ZrTiSe4 [#10], Li_Ti center, 1 of 4 replaced by DFT-r2SCAN -> mean density of states in a window of roughly ±0.4 eV centred on EF 0.417 states/eV per atom
Fe14CoPt [Pm-3m] by DFT-r2SCAN -> mean density of states in a window of roughly ±0.4 eV centred on EF 0.589 states/eV per atom, spin polarization ratio near the Fermi energy -54.41 %, largest on-site spin moment 2.887 μB
Ge3Si7C2 [#156], Sb_Ge center (next to 1 Ge and 3 Si), 1 of 12 replaced by DFT-HSE06 -> mean density of states in a window of roughly ±0.4 eV centred on EF 0.092 states/eV per atom
CaAu4Al8Si [#99], Ag_Au center (site 4 of 4), 1 of 8 replaced by DFT-HSE06 (remark: doubtful) -> mean density of states in a window of roughly ±0.4 eV centred on EF 0.227 states/eV per atom
CsCl-type VRu, Re_V center, 1 of 16 replaced by DFT-r2SCAN -> mean density of states in a window of roughly ±0.4 eV centred on EF 1.201 states/eV per atom
Ti2Pt2Se7Te [Pm], Fe substituting for Pt (next to 5 Se and 1 Te), 1 in 4 by v2-sregTM -> mean density of states in a window of roughly ±0.4 eV centred on EF 0.441 states/eV per atom, spin polarization ratio near the Fermi energy -14.08 %, net spin magnetic moment per cell 1.739 μB, largest on-site spin moment 1.688 μB
CuAl2-type Ta2Ni [I4/mcm], Ag substituting for Ni, 1 in 8 by rMS-RPBEl -> mean density of states in a window of roughly ±0.4 eV centred on EF 0.896 states/eV per atom
Mg6Ga5N [#167], neutral V_Ga center (10-fold site), 24 atoms per supercell by DFT-PBEsol -> mean density of states in a window of roughly ±0.4 eV centred on EF 0.241 states/eV per atom
Ca2IrInN [#123], Pt_Ir center, 1 of 6 replaced by OFR2 -> mean density of states in a window of roughly ±0.4 eV centred on EF 0.471 states/eV per atom
In5Bi2Te [#42], neutral V_In center (next to 4 In and 1 Te), 32 atoms per supercell by r2SCAN+SOC -> mean density of states in a window of roughly ±0.4 eV centred on EF 0.403 states/eV per atom
La3IrPd2Sn3 [#189], neutral Sn_i center, 27 atoms per supercell by r2SCAN-L -> mean density of states in a window of roughly ±0.4 eV centred on EF 0.367 states/eV per atom
Sc2Ni12P7 [P-6] by DFT-r2SCAN -> mean density of states in a window of roughly ±0.4 eV centred on EF 0.508 states/eV per atom
TiSnS3Se [#44], As_Se center, 1 of 6 replaced by DFT-r2SCAN -> mean density of states in a window of roughly ±0.4 eV centred on EF 0.210 states/eV per atom
Rh3Pt5 [#139], neutral V_Rh center (next to 10 Pt and 2 Rh), 32 atoms per supercell by DFT-r2SCAN -> mean density of states in a window of roughly ±0.4 eV centred on EF 1.518 states/eV per atom
Y8Te [P-62m] by r2SCAN+D3(BJ)-ATM+SOC -> mean density of states in a window of roughly ±0.4 eV centred on EF 1.128 states/eV per atom
LaScCu4 [#65] by optB88-vdW -> mean density of states in a window of roughly ±0.4 eV centred on EF 0.708 states/eV per atom